Simulation summary

SiC2F5 (P-1, No. 2) by r²SCAN+rVV10 => magnetic moment 0.00 μB per atom
CaEuO2 (R-3m, No. 166) by r²SCAN+rVV10 (remark: the magnetic order is undecided) => largest atomic moment 6.62 μB, magnetisation 0.00 T, size of the spin polarisation at Fermi level 0.0 %, lead of parallel spins over the best other order -1 meV per magnetic atom
LiVN2 (R-3m) by r2SCAN meta-GGA => volume 8.7 Å³ per atom
CsLuSeBr2 (Pnma, No. 62) by r²SCAN+rVV10 => formation energy -2.10 eV per atom